Simulation summary

With HSE06, we obtain for Ba_i^{0} in Pt3RhBa8 [R-3m, no. 166] (24-atom cell, from the pure elements) (remark: doubtful: it includes the strain energy of another functional's geometry) a formation energy of 1.93 eV. Calculations on Ru_Al^{0} (4-fold site) in Al4PtRu [R-3m, no. 166] (24-atom cell, from the pure elements) with LDA (remark: doubtful: it includes the strain energy of another functional's geometry) yield a formation energy of 2.19 eV. With MACE-MPA-0 (machine-learned potential), we obtain for Cd_i^{0} in CdGeTeO6 [P312, no. 149] (27-atom cell, from the pure elements) a formation energy of 2.12 eV. With PBEsol, we obtain for V_Pd^{0} (11-fold site) in ordered Sr0.5Ca0.5Pd2In [P-6m2, no. 187] (32-atom cell, from the pure elements) a formation energy of 1.14 eV.